Computed values

When NaMnAs (space group P4/nmm) (at 300 K) is calculated with r²SCAN, the percentage ratio of third-order to harmonic forces under classical thermal sampling is 21, the four-phonon share of heat-carrying phonon scattering in per cent is 12 and the percentage contribution of tunneling to thermal conductivity is 2.
When Ta3S2 (space group Aem2) (at 300 K) is calculated with r²SCAN, the percentage ratio of third-order to harmonic forces under classical thermal sampling is 12, the four-phonon share of heat-carrying phonon scattering in per cent is 2 and the percentage contribution of tunneling to thermal conductivity is 1.
When 2H-LiNbS2 (space group P63/mmc) (at 300 K) is calculated with r²SCAN, the percentage ratio of third-order to harmonic forces under classical thermal sampling is 14, the four-phonon share of heat-carrying phonon scattering in per cent is 8 and the percentage contribution of tunneling to thermal conductivity is 1.
When Mn$_2$GeS$_4$ (space group Pnma) (absolute temperature 600 K) is calculated with r²SCAN, the percentage ratio of third-order to harmonic forces under classical thermal sampling is 26, the four-phonon share of heat-carrying phonon scattering in per cent is 14 and the percentage contribution of tunneling to thermal conductivity is 27.
When BaMnAsF (space group P4/nmm) (absolute temperature 600 K) is calculated with r²SCAN, the percentage ratio of third-order to harmonic forces under classical thermal sampling is 30, the four-phonon share of heat-carrying phonon scattering in per cent is 12 and the percentage contribution of tunneling to thermal conductivity is 4.
We ran r2SCAN+U on Mg$_2$Ta$_2$VO$_8$ (space group C2/c) (absolute temperature 300 K) and found that its percentage ratio of third-order to harmonic forces under classical thermal sampling is 15, its four-phonon share of heat-carrying phonon scattering in per cent is 5 and its percentage contribution of tunneling to thermal conductivity is 8.
We ran r2SCAN+U+rVV10 on CsMnCl$_3$ (space group R-3m) (absolute temperature 300 K) and found that its percentage ratio of third-order to harmonic forces under classical thermal sampling is 27, its four-phonon share of heat-carrying phonon scattering in per cent is 14 and its percentage contribution of tunneling to thermal conductivity is 28.
When Sr$_3$Y$_2$Ge$_3$O$_{12}$ (space group Ia-3d) (absolute temperature 600 K) is calculated with r²SCAN, the percentage ratio of third-order to harmonic forces under classical thermal sampling is 22, the four-phonon share of heat-carrying phonon scattering in per cent is 9 and the percentage contribution of tunneling to thermal conductivity is 40.
When Y6MnSn2S14 (space group P3) (at 600 K) is calculated with r²SCAN, the percentage ratio of third-order to harmonic forces under classical thermal sampling is 25, the four-phonon share of heat-carrying phonon scattering in per cent is 15 and the percentage contribution of tunneling to thermal conductivity is 43.
We ran r²SCAN on pyroxene-type BiGaO$_3$ (absolute temperature 600 K) and found that its percentage ratio of third-order to harmonic forces under classical thermal sampling is 22, its four-phonon share of heat-carrying phonon scattering in per cent is 21 and its percentage contribution of tunneling to thermal conductivity is 36.
When BaY$_2$PtO$_5$ (space group P4/mbm) (absolute temperature 600 K) is calculated with r²SCAN, the percentage ratio of third-order to harmonic forces under classical thermal sampling is 21, the four-phonon share of heat-carrying phonon scattering in per cent is 17 and the percentage contribution of tunneling to thermal conductivity is 35.
We ran r2SCAN+U on Mn(PO$_4$)F (space group P-1) (absolute temperature 300 K) and found that its percentage ratio of third-order to harmonic forces under classical thermal sampling is 14, its four-phonon share of heat-carrying phonon scattering in per cent is 8 and its percentage contribution of tunneling to thermal conductivity is 3.